Computed values

monoclinic hafnium oxide, (Sc_Hf–Cuᵢ) defect complex, charge +1, spin 1/2, about C1 symmetry, nucleus: O with 1 Cu at 1.91 Å, 2 Hf at 2.11 to 2.18 Å and 1 Sc at 2.21 Å, 1.91 Å from the atom with the most spin
functional: hybrid DFT (HSE06)
isotropic ¹⁷O hyperfine coupling a: -41.8 MHz
axial ¹⁷O hyperfine coupling b (A∥ = a + 2b): -15.6 MHz
quadrupole coupling eQVzz/h of ¹⁷O: -3.40 MHz
field-gradient asymmetry η: 0.63
net spin on the atom (in its Voronoi cell): 0.087 electrons
net s spin on the atom (in its PAW sphere): 0.005 electrons